Calculated properties

r²SCAN predicts that SrAl2 (Imma) has a Drude plasma frequency of 2.4 eV, a Fermi-surface rms of the electron group velocity of 0.59 ×10⁶ m/s, an Allen–Dynes logarithmically averaged phonon energy of 20 meV, an Allen–Dynes root-mean-square phonon frequency ω2 of 24 meV, a λ⟨ω²⟩ of 84 meV² and a median phonon energy weighted by α²F(ω)/ω of 23 meV.
PBEsol+SOC predicts that TaMo₃ intermetallic (Immm) has an ωp (E ∥ a) of 7.4 eV, a ħω_p,b of 7.5 eV and a plasma energy along the c axis of 6.5 eV.